Computed values

RPBE ΔSCF on r2SCAN+rVV10 geometries run on adsorbate-free Co (0001) facet, surface Co atom (bonded to H and 9 Co, and to Ge of the adsorbate; 0.1 Å above the adsorbate-free surface's top heavy atom; one of 2 alike) beside the adsorbed product of the step GeH4 → GeH3* + H*, surface coverage 1.19 nm⁻² (remark: its lab check passed, but had no case like this; its calibration, in a metal, may not carry over; the product may have lower forms; about the mean of a spin-split line) finished: Co 2p3/2 binding energy (referenced to the Fermi level, calibrated to one measured line) = 778.28 eV
HSE06 ΔSCF on r2SCAN+rVV10 geometries run on clean AlN(10-10) slab, Co atom (in C12H10Co2O6; bonded to 5 C, and to Al of the surface) of reacted dicobalt hexacarbonyl tert-butylacetylene (rearranged), surface coverage 0.59 nm⁻² (remark: its lab check passed, but had no case like this; its calibration, in a metal, may not carry over; other products may be lower; less sure, as electrons probably drifted into a level that the hole pulls down; less sure for a transition metal in a compound) finished: E_B(Co 2p3/2) (adsorbate-free surface E_vac = 0, calibrated to one experimental line) = 785.84 eV
RPBE ΔSCF on r2SCAN+rVV10 geometries run on CoSi2(111) (bare, Si-Co-Si termination), surface Co atom (bonded to 7 Si, and to Ga of the adsorbate; 0.5 Å below the adsorbate-free surface's top heavy atom) beside intact adsorbed GaCl3, surface coverage 0.91 nm⁻² (remark: its lab check passed, but had no case like this; partly dissociated, with a bond stretched by over 18%; its calibration, in a metal, may not carry over; at best metastable, as a reacted form is lower) finished: Co 2p3/2 binding energy (referenced to the Fermi level, calibrated to one measured line) = 778.70 eV
PBEsol ΔSCF on r2SCAN+rVV10 geometries run on bare W(110), Co atom (in C11H10Co2O5; bonded to 4 C and Co, and to 2 W of the surface) of the adsorbed product of the step CCTBA → CO* + C11H10Co2O5* (CCTBA dissociates at its Co-C bond), coverage 0.88 per nm² (remark: its lab check passed, but had no case like this; its calibration, in a metal, may not carry over; the product may have lower forms; less sure for a transition metal in a compound) finished: Co 2p3/2 binding energy (referenced to the Fermi level, calibrated to one measured line) = 778.95 eV
PBEsol ΔSCF on r2SCAN+rVV10 geometries run on bare C54-TiSi2(001), Co atom (in C3CoO3; bonded to 3 C, and to 2 Si and Ti of the surface) of reacted Co(CO)3(NO) (split into C3CoO3 (on Si and Ti), N (on Si and Ti) and O (on Si and Ti)), coverage 0.64 per nm² (remark: its lab check passed, but had no case like this; the thin slab distorts; the surface is metastable, as it has a lower form; its calibration, in a metal, may not carry over; other products may be lower; less sure for a transition metal in a compound) finished: Co 2p3/2 binding energy (referenced to the Fermi level, calibrated to one measured line) = 779.95 eV
RPBE ΔSCF on r2SCAN+rVV10 geometries run on 0.5 ML O(3-fold hollow)/Mo(110)-(2×1), Co atom (in C12H10Co2O6; bonded to 6 C and Co) of reacted dicobalt hexacarbonyl tert-butylacetylene (rearranged), surface coverage 0.55 nm⁻² (remark: its lab check passed, but had no case like this; its calibration, in a metal, may not carry over; other products may be lower; less sure for a transition metal in a compound) finished: Co 2p3/2 binding energy (referenced to the Fermi level, calibrated to one measured line) = 780.54 eV
RPBE ΔSCF on r2SCAN+rVV10 geometries run on adsorbate-free Pt (111) facet, Co atom (in C11H10Co2O5; bonded to 4 C, and to Pt of the surface) of the adsorbed product of the step CCTBA → CO* + C11H10Co2O5* (CCTBA dissociates at its Co-C bond), surface coverage 0.94 nm⁻² (remark: its lab check passed, but had no case like this; the program warned about the relaxation's electronic state; its calibration, in a metal, may not carry over; the product may have lower forms; less sure for a transition metal in a compound) finished: Co 2p3/2 binding energy (referenced to the Fermi level, calibrated to one measured line) = 779.15 eV
RPBE ΔSCF on r2SCAN+rVV10 geometries run on clean TiN(100) slab, Co atom (bonded to 3 C and H, and to N of the surface) of intact adsorbed CoCp(CO)2, surface coverage 0.86 nm⁻² (remark: its lab check passed, but had no case like this; partly dissociated, with a bond stretched by over 18%; its calibration, in a metal, may not carry over; less sure for a transition metal in a compound) finished: Co 2p3/2 binding energy (referenced to the Fermi level, calibrated to one measured line) = 779.28 eV